crystal  symmetry  experiment  method  static dielectric constant
defect chalcopyrite Ga$_{2}$CdSe$_{4}$  -  static permittivity = 8.2 (along c)  DFT-PBE  11
CaCsH$_{3}$  Pm-3m  -  r2SCAN+D4  8